{"compound": "gas-phase dissociation Se(OH)(OEt) → Se(OH) + OEt", "method": "r2SCAN-D4//ωB97X-D3(BJ)", "remark": "not checked against measurements; a structure keeps a stray imaginary mode", "bond dissociation energy at 0 K [eV]": 2.25}
{"compound": "dissociative ionization of gas-phase InBr2I by electron impact to give InBr2⁺ + I + 2e⁻", "method": "CCSD(T)//ωB97X-D3(BJ)", "remark": "not checked against measurements", "thermochemical threshold energy at 0 K [eV]": 10.38}
{"compound": "Sc-substituted polar orthorhombic HfO2 with Sc on 6.25% of cation sites and 1.56% of the O sites vacant to compensate it", "system": "(001) film, biaxial strain ε = 0%, one quasi-random cation arrangement in a Hf30Sc2O63 cell", "method": "r2SCAN+rVV10", "density [g/cm³]": 10.105, "effective polar phonon frequency [cm-1]": 311}
{"compound": "anatase TiO2", "system": "Mg_Ti–N_O complex, charge-state-specific ground-state geometry", "method": "DD-r2SCAN", "remark": "the pair may not be bound; not checked against measurements", "lowest principal value of the elastic dipole (positive if it expands the crystal) (charge -3, Fermi level at the valence band top) [eV]": 3.3, "middle principal value of the elastic dipole (positive if it expands the crystal) (charge -3, Fermi level at the valence band top) [eV]": 14.7, "highest principal value of the elastic dipole (positive if it expands the crystal) (charge -3, Fermi level at the valence band top) [eV]": 18.0}